Calculated properties

r²SCAN run on hexagonal ZrS (space group P63/mmc, #194) finished: D(E_F) = 0.42 per eV per atom
r²SCAN run on tetragonal CoPd6Au (space group P4/mmm, #123) finished: heat of formation = -0.03 eV atom⁻¹
r²SCAN run on orthorhombic ordered HfGa0.5Al0.5 (space group Amm2, #38) finished: stiffness coefficient c44 = 84.9 GPa, stiffness coefficient c55 = 76.1 GPa, stiffness coefficient c66 = 139 GPa
r²SCAN run on tetragonal Ta2WCo9 (space group P4/mmm, #123) finished: ratio of absorption cross-section to particle volume for a small sphere suspended in water at wavelengths of 400 to 700 nm = 6.4 μm²/μm³, ratio of absorption cross-section to particle volume for a small sphere suspended in water at wavelengths of 700 to 1350 nm = 2.1 μm²/μm³
r²SCAN run on La2Rh5Zn2In (space group P4/mbm) finished: width of the hyperbolic region = 0.00 eV, average imaginary part of the interband relative permittivity (800–2500 nm) = 31
r²SCAN run on Mn4Co3Ni (space group I4/mmm) finished: ρλ along the worst axis = 11.0 ×10⁻¹⁶ Ω m², current spin polarization = 81 %
r²SCAN run on rhombohedral NbPd12Cu6 (space group R-3, #148) finished: first-neighbor distance r(Pd–Cu) = 2.66 angstrom, first-neighbor distance r(Nb–Pd) = 2.73 angstrom
r²SCAN run on orthorhombic TiMo (space group Cmmm, #65) finished: average volume per atom = 15.8 Å³/atom
r²SCAN run on monoclinic Cr2NiIr2 (space group C2/m, #12) finished: CIE L* = 86, CIE a* = 0.00, CIELAB b* = 1, C* value in CIELAB color space = 1
r²SCAN+rVV10 shifted to the HSE06 gap run on tetragonal RbSmS4 (space group P4/nbm, #125) finished: index of refraction at 589 nm for light polarized perpendicular to the c-axis = 2.55, index of refraction along c at a wavelength of 589 nm = 2.19
r²SCAN run on orthorhombic Ni3InAs (space group Pmmn, #59) finished: CIE L* = 74, CIE a* = 2, CIELAB b* = 3, C* value in CIELAB color space = 4
r²SCAN run on orthorhombic NpRu2RhB2 (space group Cmmm, #65) finished: D(E_F) = 0.52 per eV per atom
r²SCAN run on YRhZn (space group Pnma) (remark: metallic, and in good metals electrons carry most of the heat) finished: electronic contribution to the thermal conductivity at 300 K (Wiedemann–Franz law) = 25 W/(m·K), bulk-to-shear modulus ratio = 3.51, longitudinal speed of sound = 4.46 km/s, S-wave velocity V_S = 2.03 km/s, Debye sound velocity v_D = 2.28 km/s, T_Debye = 256 K, minimum lattice thermal conductivity = 0.67 W/(m·K)
r²SCAN+rVV10 run on monoclinic C7H5Cl2NS (space group P21/c, #14) finished: Bader partial charge averaged over C sites = 0.12 e, Bader partial charge averaged over H sites = 0.17 e, Bader partial charge averaged over N sites = -1.33 e, Bader partial charge averaged over S sites = 0.09 e, Bader partial charge averaged over Cl sites = -0.22 e
r²SCAN run on orthorhombic Sc6IrZn5 (space group Cmmm, #65) finished: first-neighbor distance r(Sc–Ir) = 2.80 angstrom, first-neighbor distance r(Sc–Zn) = 2.83 angstrom
HSE06 run on C2S2Cl4 (space group P21/c) finished: calculated direct band gap = 4.25 eV, calculated band gap in the presence of spin-orbit coupling = 4.25 eV